DFT results

According to optB86b-vdW, a bilayer of α-In2Se3-type Al2Se3 (fourfold side down) midway between AbBcA BcCaB and AbBcA CaAbC stacking (sites labeled bottom to top, uppercase for anions and lowercase for cations) (remark: not checked against measurements; rough, as the gap is nearly or fully closed; sensitive to the choice of valence shells) has a relative energy with respect to AbBcA BcCaB stacking of 17.89 meV per unit cell and an interlayer distance between facing atomic planes of 3.373 angstrom.